First-principles data

amorphous SiO2 surface bearing 4.1 OH per square nanometer, etch step (*O)2Si(OH)2 + H2O(g) → (*O)Si(OH)3 + *OH (H2O breaking the Si-O back bond, with a neighbouring group of the surface as the proton's relay; once the site has reacted with 1 H2O), Si site with initial Si-O bond lengths of 1.61, 1.63, 1.63 and 1.63 Å, cleavage of the 1.63 Å bond, 1.45 nm² surface cell by r2SCAN+rVV10 (remark: one patch of a glass that a learned potential made; one site of one small amorphous model; the surface is metastable, as it has a lower form; charges from the smooth valence density) => transition-state Bader charge q of the reacting silicon atom 3.24 e
amorphous ternary oxide containing indium and gallium in a mole ratio of 1 to 2, metal atom (of those within 4 Å) whose 1s level changes most at interstitial H (charge +1) by HSE06 ΔSCF on r2SCAN geometries (remark: not checked against measurements; a learned potential made the glass; some sites include a lasting rearrangement of the glass) => 1σ spread of the Ga 2p core-level binding-energy shift over 7 sites where that atom is Ga 0.25 eV
wurtzite BeO (P63mc), Cr on Be's site, charge -1, 5 unpaired electrons, no free-carrier scattering, 1e20 defects/cm³ by PBEsol (partly with r2SCAN force constants) + T-matrix and Boltzmann transport (remark: the same calculation in r2SCAN missed its lab check on dopants that give free carriers; the defect's scattering is probably a little low; leaves out scattering by the defect's spin or reorientation) => average rate of phonon scattering by defects at 3 THz 11 ns⁻¹, average rate of phonon scattering by defects at 4 THz 430 ns⁻¹, average rate of phonon scattering by defects at 6 THz 58 ns⁻¹, average rate of phonon scattering by defects at 8 THz 70 ns⁻¹, average rate of phonon scattering by defects at 12 THz 130 ns⁻¹, average rate of phonon scattering by defects at 16 THz 150 ns⁻¹
a-InGaZnO (In:Ga:Zn = 2:1:2), O atom (bonded to 1 In and 2 Ga at 1.78 to 2.15 Å), defect-free, melt-quenched sample 4 by HSE06 on r2SCAN geometries (remark: such values missed their lab check; a learned potential made the glass) => C_Q(¹⁷O) 4.66 MHz
the gas-phase reaction GaMe2(NMe2) → GaHMe2 + MeN=CH2 by r2SCAN-D4//PBE0-D3(BJ) (remark: not checked against measurements) => enthalpy of reaction at 298 K 148.7 kJ/mol
4H-silicon carbide (P6_3mc, hexagonal), O_C–Vac_C center, 4H polytype, charge 0, on the C site with 4 Si at 1.89 Å and the C site with 4 Si at 1.88 to 1.90 Å, atom: C with 4 Si at 1.85 to 1.92 Å, 3.0 Å from the defect by PBEsol ΔSCF on r2SCAN geometries (remark: such values missed their lab check) => C 1s XPS chemical shift vs. the equivalent site in the defect-free crystal 0.28 eV, C 1s core-level binding energy shift relative to the average over C sites in the perfect crystal 0.25 eV
a-InGaZnO (In:Ga:Zn = 1:3:2), Zn atom (bonded to 4 O at 1.89 to 2.06 Å), defect-free, melt-quenched sample 2 by LAK on r2SCAN geometries (remark: such values missed their lab check; a learned potential made the glass) => ⁶⁷Zn C_Q -19.9 MHz
ZnCl adsorbed on the Ir (111) facet by rev-vdW-DF2 (remark: this method missed its lab check) => formation energy with Zn(s), HCl(g) and H2(g) as reference states -1.76 eV
a-InGaZnO4 model prepared by cooling at 270 K/ps, defect-free, melt-quenched sample 2 by LAK ΔSCF on r2SCAN geometries (remark: such values missed their lab check; a learned potential made the glass) => avg. O 1s − In 3d BE separation shift (sample minus In2O3 crystal) 0.21 eV, change in mean [BE(O 1s) − BE(Ga 2p)] vs. crystalline β-Ga2O3 -0.37 eV, avg. O 1s − Zn 2p BE separation shift (sample minus ZnO crystal) -0.32 eV
theta-aluminum oxide, Vac_Al defect, charge +2, spin 3/2, on the Al site with 4 O at a mean 1.77 Å, about C1 symmetry, nucleus: O with 1 O at 1.32 Å and 2 Al at 1.92 to 2.10 Å, 5.35 Å from the atom with the most spin by PBEsol on HSE06 geometries (remark: a lower, rearranged state exists; the state is in doubt; the ground state is unsure) => ¹⁷O isotropic hyperfine coupling constant -4.97 MHz, ¹⁷O axial hyperfine parameter b with A∥ = a + 2b -17.6 MHz, ¹⁷O nuclear quadrupole coupling e²Qq/h -13.6 MHz, ∫(ρ↑ − ρ↓) dV over the atom's Voronoi cell 0.303 electrons
Ta(HCl)(NH)Cl adsorbed on N-terminated ε-TaN(10-11) by rev-vdW-DF2 (remark: this method missed its lab check; some starts fell apart, so it may be short-lived) => formation energy relative to Ta(s), HCl(g), NH3(g) and H2(g) -3.61 eV
gas-phase dissociative electron attachment e⁻ + PH2(OiPr) → PH2 + OiPr⁻ by B2GP-PLYP-D3(BJ)//ωB97X-D3(BJ) (remark: not checked against measurements) => thermodynamic threshold (T = 0 K) 1.61 eV
2×1 reconstruction of the Si0.5Ge0.5 (100) surface terminated with one chlorine per dimerized atom, reaction Cl* + Si2H6 → H* + SiH2(SiH3)Cl, supercell area 1.22 nm², p_gas = 10 Pa by transition-state theory on r2SCAN+rVV10 (remark: this method missed its lab check on sticking probabilities; a lower path may exist; a lower, reacted state exists; one random arrangement of the alloy) => Arrhenius activation energy of the surface reaction starting from the adsorbed state at 250 °C 1.40 eV, log₁₀ of the Arrhenius prefactor for the surface reaction starting from the adsorbed state, in s⁻¹, at 250 °C 11.1, log10 of the rate constant from the adsorbed state in s⁻¹ at 250 °C -2.4, log10 of the reverse rate constant in s⁻¹ at 250 °C -0.6, log10 of the reaction probability at 250 °C -15.9
N2H4* dissociation to NH2NH* + H* on NH/Mo(110) with 12.5 NH species/nm², simulation cell of 1.12 nm² in the surface plane by harmonic transition-state theory on r2SCAN+rVV10//rev-vdW-DF2 (remark: the same calculation in rev-vdW-DF2 missed its lab check on clean surfaces' barriers; the barrier may be too high, as the path starts above the reactants' lowest state) => log10 of the forward rate coefficient in s⁻¹ at 200 °C 2.8, log10 of the forward rate coefficient in s⁻¹ at 300 °C 4.4, log10 of the forward rate coefficient in s⁻¹ at 400 °C 5.5, common logarithm of the rate constant of the back reaction in s⁻¹ per site, at 300 °C and unit coverages -0.8
clean (110) surface of tungsten, N atom (bonded to N, and to 3 W of the surface; one of 2 alike) of intact adsorbed N2, surface concentration Γ = 0.88 nm⁻² by r2SCAN on r2SCAN+rVV10 geometries => N Bader charge (ground state) -0.81 e, Bader charge of N with the core hole (hole charge included) -0.89 e, number of electrons gained by the adsorbate on core-hole formation from Bader analysis, which overestimates the charge transfer 0.91
a-InGaZnO (In:Ga:Zn = 1:1:2), O atom (bonded to 1 In and 3 Zn; 3.43 Å from the defect) at interstitial H (charge -1; as a hydroxyl; nearest metals Ga at 2.3 Å, Zn at 2.4 Å, Zn at 2.5 Å, Zn at 2.5 Å and In at 3.1 Å) by DFT-r2SCAN (remark: not checked against measurements; a learned potential made the glass; it may ionize in a larger cell; metals trap two of the electrons, and in HSE06 such forms are almost never as stable as charge +1; without the cell's charged background, about 0.2 eV higher per unit of positive charge; with the core hole its sign may differ) => ΔEB(O 1s, initial state) with respect to the pristine-film O average -0.10 eV, initial-state O 1s core-level shift (CLS) from the same atom's binding energy in the pristine structure 0.17 eV
unsupported 5-cation-layer HfO2 (011) slab cleaved from the monoclinic P21/c phase, zero adsorbate coverage by LDA on r2SCAN+rVV10 geometries (remark: not checked against measurements) => specific surface energy (mean of both faces) 2.04 J/m2, E_rel (reference: bulk monoclinic P21/c) 947.8 meV per cation, absolute electrostatic potential energy difference between the vacuum regions on either side of the slab 0.55 eV
[VO(C6H5O2)(OH)(H2O)2]+ (solvent: water), octahedral, singlet, ligand bound by 1 phenolic O and 1 phenolic OH, protonated at coordinated phenolic O; ligand, in any protonation state: catecholate by ωB97M-V/SMD//B3LYP-D4 with 12 explicit outer waters => Σq_IAO(outer H2O) 0.54 e
monoclinic zirconium dioxide (P2_1/c, monoclinic), N_O–H_i center, charge state +2, at the O site coordinated by 3 Zr at 2.05–2.16 Å by DFT-r2SCAN (remark: such values missed their lab check) => O 1s BE(defective) − BE(pristine), initial state only, single atom, higher-valued of 2 kinds of site at 3.0 Å from the defect centre 0.47 eV, defect-induced change in the 1s binding energy of one oxygen atom 3.1 Å from the center of the defect (initial-state model, relative to the perfect crystal) 0.37 eV, defect-induced change in the 1s binding energy of one oxygen atom 3.2 Å from the center of the defect (initial-state model, relative to the perfect crystal) 0.43 eV, defect-induced change in the 1s binding energy of one oxygen atom 4.2 Å from the center of the defect (initial-state model, relative to the perfect crystal) 0.54 eV, defect-induced change in the 1s binding energy of one oxygen atom 4.8 Å from the center of the defect (initial-state model, relative to the perfect crystal) 0.52 eV, defect-induced change in the 1s binding energy of one oxygen atom 4.9 Å from the center of the defect (initial-state model, relative to the perfect crystal) 0.47 eV
amorphous ternary oxide containing indium and zinc in a mole ratio of 1 to 3, O atom (neighbours Zn at 1.95 Å (which has 4 O), Zn at 2.13 Å (4 O), In at 2.18 Å (5 O), In at 2.30 Å (6 O); 2.21 Å from the defect) at an O vacancy (charge +2; the missing O was bonded to 1 In and 4 Zn; nearest metals Zn at 2.0 Å, Zn at 2.0 Å, In at 2.3 Å, Zn at 2.8 Å and Zn at 2.9 Å) by r2SCAN ΔSCF (remark: not checked against measurements; a learned potential made the glass; without the cell's charged background, about 0.2 eV higher per unit of positive charge) => ΔEB(O 1s) with respect to the pristine-film O average 0.23 eV
chlorinated rutile TiO2(110), with 2.6 terminal Cl and 2.6 bridging Cl per nm², surface Ti atom (bonded to 6 O; 2.3 Å below the surface's top heavy atom) by HSE06 ΔSCF on r2SCAN+rVV10 geometries (remark: its lab check passed, but had no case like this; its calibration, in a metal, may not carry over; less sure for a transition metal in a compound) => Ti 2p3/2 binding energy (referenced to the vacuum level, calibrated to one measured line) 464.14 eV
one Ne atom on free-standing monolayer 1H-WSe2 with two Se vacancies, one in each face and as close as they can be, at the transition state for passing through by HSE06-D3(BJ) on r2SCAN+rVV10 geometries (remark: bonds of the sheet break open; new bonds form within the sheet) => theoretical electronic bandgap at the Gamma point (periodic sheet, 79 atoms) 0.83 eV
isolated P⁰–As⁰ atom pair, lowest electronic state obtained, classical binary collision, repulsive part of the potential only, energy in the centre-of-mass frame by scalar-relativistic ωB97M-V (remark: not checked against measurements) => momentum-transfer cross section at 100 eV 3.41 Å², momentum-transfer cross section at 300 eV 1.97 Å², momentum-transfer cross section at 1000 eV 1.00 Å², momentum-transfer cross section at 3000 eV 0.468 Å²
amorphous SiOCN containing 11 atomic percent hydrogen (modeled as Si40O40N18C10H14), one Xe atom, lowest-energy site in one cell, centered 2.84 Å from the nearest atom of the pristine glass, shortest contact Xe–H 2.87 Å by PBE0-D3(BJ) on r2SCAN+rVV10 geometries (remark: not checked against measurements; the glass is a bond-switching model) => solution energy (relative to the free gas, negative if bound) -0.43 eV